Computed values

We ran DFT-LDA on CuSe2Y in R-3m, rhombohedral and found that its hole mass (harmonic mean over directions) is 0.416 m_e, its elastic constant C11 is 64.75 GPa, its elastic constant C12 is 29.56 GPa, its elastic constant C13 is 50.14 GPa and its elastic constant C33 is 179.0 GPa.

We ran DFT (PBEsol) on CdZn3Te2Se2 in Pmm2 and found that its hole mass (harmonic mean over directions) is 0.181 m_e, its shear modulus (Hill average) is 22.30 GPa, its Young's modulus (Hill average) is 58.77 GPa, its highest zone-centre vibration of the computed cell is 208.6 cm⁻¹, its energy of mixing from CdZn3Se4 and CdZn3Te4 in the Pmm2 structure is 17.93 meV/atom and its Poisson's ratio (Hill average) is 0.318.

When Ga3InS4Te2 in P1, triclinic is calculated with DFT (PBEsol), the hole mass (harmonic mean over directions) is 0.453 m_e, the shear modulus (Hill average) is 16.44 GPa, the Young's modulus (Hill average) is 41.02 GPa, the highest zone-centre vibration of the computed cell is 371.4 cm⁻¹, the energy of mixing from Ga2S2Te and In2S2Te in the Cc structure is -3.688 meV/atom and the Poisson's ratio (Hill average) is 0.248.

When As4O5 in P2_1/m, monoclinic is calculated with MS0, the hole mass (harmonic mean over directions) is 1.902 m_e.

We ran r2SCAN meta-GGA on InPt2SbTi2 in I-42d, tetragonal and found that its hole mass (harmonic mean over directions) is 0.755 m_e.

We ran MS1 on Ca2OS in R-3m and found that its hole mass (harmonic mean over directions) is 0.662 m_e.

We ran SOGGA on Zn3SeTe2 in P63mc and found that its hole mass (harmonic mean over directions) is 0.216 m_e, its shear modulus (Hill average) is 24.04 GPa, its Young's modulus (Hill average) is 62.92 GPa, its elastic constant C11 is 88.57 GPa and its elastic constant C12 is 41.38 GPa.

When As2Ga7P5 in R3m, rhombohedral is calculated with r2SCAN meta-GGA, the hole mass (harmonic mean over directions) is 0.243 m_e.

When Ga2In3N8Sc3 in P2/m, monoclinic is calculated with r2SCAN meta-GGA (remark: doubtful), the hole mass (harmonic mean over directions) is 0.494 m_e.

We ran r²SCAN+D4 on BaS5Sr4 in I4/mmm, tetragonal and found that its hole mass (harmonic mean over directions) is 0.581 m_e.

When Ga3In3P8Y2 in P3m1, trigonal is calculated with mTASK, the hole mass (harmonic mean over directions) is 0.379 m_e.

When potassium nitrate in R3m, rhombohedral is calculated with SCAN, the hole mass (harmonic mean over directions) is 3.358 m_e.